DFT results

formula  space group  system  functional  remark  result
Ga5As3S3  Pmm2, #25  sulfur monovacancy (V_{S}), crystallographic site 1b, atomic coordinates (0, 0.5, 0.8)  r2SCAN with HSE06 band edges  -  (0/-) CTL above the VBM 1.43 eV; (0/-) CTL below the CBM 0.28 eV
monoclinic hafnium(IV) oxide  P21/c, #14  strontium–calcium complex (Sr_{Hf}–Ca_{Hf})  r2SCAN  the host may rearrange around Ca_Hf–Sr_Hf(-2)  (2-/4-) CTL above the VBM 1.37 eV
sillenite-type Bi12GeO20  -  oxygen-site chlorine (Cl_{O}), multiplicity 8, Wyckoff letter c, fractional position 0.3, 0.3, 0.3  HSE06  further charges may be stable  (+/0) CTL above the VBM 3.61 eV; (+/0) CTL below the CBM 0.01 eV
rutile tin(IV) oxide  P42/mnm, #136  oxygen monovacancy (V_{O})  r2SCAN  -  (2+/+) CTL above the VBM 1.40 eV; (+/0) CTL above the VBM 1.52 eV
Cu2CdGeTe4  I-42m, #121  copper monovacancy (V_{Cu})  HSE06  -  (0/-) CTL above the VBM 0.04 eV; (0/-) CTL below the CBM 0.65 eV
β-La2WO6  P212121, #19  lanthanum-on-tungsten antisite defect (La_{W}), 4a (0.04, 0.38, 0.13)  DD-RSH-CAM  -  (3+/2+) CTL above the VBM 2.07 eV; (3+/2+) CTL below the CBM 3.73 eV; (2+/+) CTL above the VBM 2.22 eV; (2+/+) CTL below the CBM 3.57 eV; (+/-) CTL above the VBM 2.43 eV; (+/-) CTL below the CBM 3.37 eV
wurtzite aluminium nitride  -  beryllium–beryllium complex (Be_{Al}–Be_{Al})  PBE0  the host may rearrange around Be_Al–Be_Al(+1)  (+/-) CTL above the VBM 1.26 eV
MgCd4Te5  R3m  Te vacancy, site 3a at 0 0 0.55  DD-RSH-CAM  further charges may be stable  (2+/0) CTL above the VBM 1.19 eV; (2+/0) CTL below the CBM 1.04 eV; (0/2-) CTL above the VBM 2.02 eV; (0/2-) CTL below the CBM 0.21 eV